When Ag2Ga2GeO6 in C2/m (at 12 GPa) is calculated with OFR2, the average volume per atom is 11.2 Å3/atom.

We ran rev-vdW-DF2 on Ga1 In1 Li2 Mg2 O6 in C2 and found that its hole eff. mass (directional harmonic avg.) is 1.219 m₀.